Computed values

reaction WCl5(g) + 5/2 H2(g) → W(s) + 5 HCl(g) | ωB97M-V with measured sublimation enthalpies (remark: this method missed its lab check) | change in enthalpy on reaction, ΔH, at 298 K -0.28 eV